First-principles data

the gas-phase protolysis Rh(EtCp)(CO)2 + HI → RhI(CO)2 + EtCpH, EtCpH: 1-ethylcyclopentadiene by ωB97M-V//ωB97X-D3(BJ) (remark: this method missed its lab check on transition metals' reaction enthalpies) => reaction enthalpy at 298 K 71.9 kJ/mol, Gibbs energy of reaction at 100 °C and 1 bar 55.4 kJ/mol, Gibbs energy of reaction at 200 °C and 1 bar 51.0 kJ/mol, Gibbs energy of reaction at 300 °C and 1 bar 46.7 kJ/mol, Gibbs energy of reaction at 400 °C and 1 bar 42.6 kJ/mol
gas-phase reaction W(NtBu)2(NMe2)2 + H2O → W(NtBu)2(NMe2)(OH) + HNMe2 by ωB97M-V//PBE0-D3(BJ) (remark: not checked against measurements) => reaction enthalpy at 298 K -16.4 kJ/mol, Gibbs energy of reaction at 298 K and 1 bar -22 kJ/mol, Gibbs energy of reaction at 500 K and 1 bar -27 kJ/mol, Gibbs energy of reaction at 700 K and 1 bar -33 kJ/mol
the gas-phase reaction WO2 → WO + O by rev-vdW-DF2//PBE0-D3(BJ) (remark: not checked against measurements; spin-orbit coupling is treated only roughly; a ground state's spin is unsure) => reaction enthalpy at 298 K 724.9 kJ/mol
gas-phase reaction CH3CH2OH + Si(OH)(OSiH3)3 → H2O + Si(OSiH3)3(OCH2CH3), second reactant: a molecular model of a lone silanol; surface modeled: silica by PW6B95-D3(BJ)//ωB97X-D3(BJ) (remark: not checked against measurements) => reaction enthalpy at 298 K -7.4 kJ/mol
gas-phase reaction HfCl3(NEt2) → HfCl3(NHEt) + C2H4 by CCSD(T)//PBE0-D3(BJ) (remark: not checked against measurements) => reaction enthalpy at 298 K 80.4 kJ/mol
the gas-phase reaction MoF6 + SiH4 → MoHF5 + SiH3F by r²SCAN-D4//PBE0-D3(BJ) (remark: not checked against measurements) => reaction enthalpy at 298 K 20.9 kJ/mol
the gas-phase reaction MoOF4 + Si(NH2)4 → MoO(NH2)F3 + SiF(NH2)3, second reactant: a molecular model of an amino group; surface modeled: silicon nitride by ωB97M-V//ωB97X-D3(BJ) (remark: not checked against measurements) => reaction enthalpy at 298 K -43.0 kJ/mol, Gibbs energy of reaction at 100 °C and 1 bar -56.7 kJ/mol, Gibbs energy of reaction at 200 °C and 1 bar -60.0 kJ/mol, Gibbs energy of reaction at 300 °C and 1 bar -63.3 kJ/mol, Gibbs energy of reaction at 400 °C and 1 bar -66.5 kJ/mol
abstraction Al(CH3)3(g) + CH3(g) → Al(CH2)(CH3)2(g) + CH4(g) by ωB97M-V//ωB97X-D3(BJ) => reaction enthalpy at 298 K -28.1 kJ/mol, Gibbs energy of reaction at 100 °C and 1 bar -28.2 kJ/mol, Gibbs energy of reaction at 200 °C and 1 bar -28.4 kJ/mol, Gibbs energy of reaction at 300 °C and 1 bar -28.6 kJ/mol, Gibbs energy of reaction at 400 °C and 1 bar -28.8 kJ/mol
metathesis reaction SiHCl3 + Zn(C2H5)2 → SiCl3CH2CH3 + ZnH(C2H5) in the gas phase by PW6B95-D3(BJ)//ωB97X-D3(BJ) (remark: not checked against measurements) => reaction enthalpy at 298 K -46.2 kJ/mol
the gas-phase protolysis CoCp(CO)2 + N2H4 → Co(NH2NH)(CO)2 + CpH by PBE0-D3(BJ)//ωB97X-D3(BJ) (remark: the same calculation in ωB97M-V missed its lab check on transition metals' reaction enthalpies) => reaction enthalpy at 298 K 108.4 kJ/mol
gas-phase reaction CH3C(O)CHCO → CH3C(CH)O + CO by r²SCAN+rVV10//PBE0-D3(BJ) (remark: not checked against measurements; a ground state's spin is unsure) => reaction enthalpy at 298 K 334.0 kJ/mol
gas-phase reaction GeMe4 + H2S → GeMe3(SH) + CH4 by ωB97M-V//PBE0-D3(BJ) (remark: not checked against measurements) => reaction enthalpy at 298 K -68.4 kJ/mol, Gibbs energy of reaction at 298 K and 1 bar -71 kJ/mol, Gibbs energy of reaction at 500 K and 1 bar -73 kJ/mol, Gibbs energy of reaction at 700 K and 1 bar -74 kJ/mol
gas-phase reaction Ru(C2H5)Cp(CO)2 → Ru(C2H5)Cp(CO) + CO by ωB97M(2)//PBE0-D3(BJ) (remark: the same calculation in ωB97M-V missed its lab check) => reaction enthalpy at 298 K 143.9 kJ/mol
gas-phase reaction SiH3OH → SiH2OH + H by PBE0-D3(BJ) (remark: not checked against measurements) => reaction enthalpy at 298 K 366.7 kJ/mol, reaction entropy at 298 K and 1 bar 121 J/(mol K)
formation of W(SiH2F)F5 from WF6 and SiH2 via gas-phase insertion by CCSD(T)//ωB97X-D3(BJ) (remark: the same calculation in ωB97M-V missed its lab check on transition metals' reaction enthalpies) => reaction enthalpy at 298 K -195.7 kJ/mol
the gas-phase oxidative addition Rh(acac)(cod) + HI → RhH(acac)(cod)I, acac: acetylacetonate, cod: 1,5-cyclooctadiene by PBE0-D3(BJ)//ωB97X-D3(BJ) (remark: the same calculation in ωB97M-V missed its lab check on transition metals' reaction enthalpies) => reaction enthalpy at 298 K -33.1 kJ/mol
gas-phase reaction NiO → Ni + O by ωB97M-V//PBE0-D3(BJ) (remark: not checked against measurements; unsure, as CCSD(T) disagrees; a ground state's spin is unsure) => reaction enthalpy at 298 K 336.9 kJ/mol
protolytic elimination of HCl from TiCl4 + HI to form TiCl3I in the gas phase by r²SCAN-D4//ωB97X-D3(BJ) (remark: the same calculation in ωB97M-V missed its lab check on transition metals' reaction enthalpies) => reaction enthalpy at 298 K 10.8 kJ/mol
the gas-phase reaction InMe2(OiPr) → InHMe2 + Me2CO by ωB97M(2)//PBE0-D3(BJ) (remark: not checked against measurements) => reaction enthalpy at 298 K 96.1 kJ/mol
the gas-phase protolysis WH2Cp2 + N2H4 → WH2(NH2NH)Cp + CpH by PW6B95-D3(BJ)//ωB97X-D3(BJ) (remark: the same calculation in ωB97M-V missed its lab check on transition metals' reaction enthalpies) => reaction enthalpy at 298 K 140.1 kJ/mol
gas-phase reaction Al(CH3CH(CH3)O)(CH3)2 + cyclo[OSiH2OSiH2OSiH2] → Al(OSiH2OSiH2OSiH2OCH(CH3)2)(CH3)2, second reactant: a molecular model of a siloxane ring of three Si; surface modeled: silica by ωB97M-V//ωB97X-D3(BJ) (remark: not checked against measurements; the new group bends back onto the metal, which a surface may not allow; the bond is only partly broken in the product) => reaction enthalpy at 298 K -125.2 kJ/mol, Gibbs energy of reaction at 100 °C and 1 bar -48.2 kJ/mol, Gibbs energy of reaction at 200 °C and 1 bar -28.4 kJ/mol, Gibbs energy of reaction at 300 °C and 1 bar -9.1 kJ/mol, Gibbs energy of reaction at 400 °C and 1 bar 9.9 kJ/mol
metathesis reaction CuCl + Al(C2H5)3 → Cu(C2H5) + Al(C2H5)2Cl in the gas phase by r²SCAN-D4//ωB97X-D3(BJ) (remark: not checked against measurements) => reaction enthalpy at 298 K -53.3 kJ/mol
gas-phase reaction BH2N(CH3)2 → BN(CH3)2 + H2 by ωB97M(2)//PBE0-D3(BJ) (remark: not checked against measurements) => reaction enthalpy at 298 K 309.8 kJ/mol
metathesis reaction MoF6 + AlH(CH3)2 → MoHF5 + Al(CH3)2F in the gas phase by CCSD(T)//ωB97X-D3(BJ) (remark: not checked against measurements) => reaction enthalpy at 298 K -88.7 kJ/mol